DFT results

Task: estimate the DFT (r2SCAN) result for NaAgHgGeSSe3 (P1) (remark: doubtful).
Answer: hole conductivity effective mass (directional harmonic mean) 1.084 m_e

Task: estimate the DFT-PBEsol result for Ga3Al4Sb7 (R3m).
Answer: hole conductivity effective mass (directional harmonic mean) 0.093 m_e, Voigt–Reuss–Hill shear modulus 29.97 GPa, E_Hill 75.62 GPa, C11 97.98 GPa and C12 33.00 GPa

Q: What does DFT (r2SCAN) give for Y2LuAlO6 (R-3) (remark: doubtful)?
A: The hole conductivity effective mass (directional harmonic mean) is 1.272 m_e.

Task: estimate the DFT (r2SCAN) result for Ag2HgGeS4 (I-42m).
Answer: hole conductivity effective mass (directional harmonic mean) 0.274 m_e

Task: estimate the sX-LDA result for LiAgBiAsO6 (R3) (remark: doubtful).
Answer: hole conductivity effective mass (directional harmonic mean) 2.203 m_e

Q: What does DFT (r2SCAN) give for LuAlTa2O8 (Imm2)?
A: The hole conductivity effective mass (directional harmonic mean) is 3.086 m_e.

Task: estimate the TASK result for YGaV2O8 (I-4).
Answer: hole conductivity effective mass (directional harmonic mean) 1.943 m_e

Q: What does r2SCAN+D3(BJ) give for K2HfTeO6 (Fm-3m) (remark: doubtful)?
A: The hole conductivity effective mass (directional harmonic mean) is 1.437 m_e.

Task: estimate the DFT (r2SCAN) result for BaSrHgSb2 (Cmc21).
Answer: hole conductivity effective mass (directional harmonic mean) 0.179 m_e

Q: What does DFT (r2SCAN) give for CsRbGeCl4 (I4mm)?
A: The hole conductivity effective mass (directional harmonic mean) is 0.216 m_e and the highest Γ-point phonon frequency of the simulation cell is 208.9 1/cm.

Task: estimate the hybrid DFT (HSE06) result for Mn2SnO4 (manganese orthostannate) (Cmmm) (remark: doubtful).
Answer: hole conductivity effective mass (directional harmonic mean) 1.036 m_e

Q: What does mTASK give for CaHfN2 (I-42d)?
A: The hole conductivity effective mass (directional harmonic mean) is 1.377 m_e.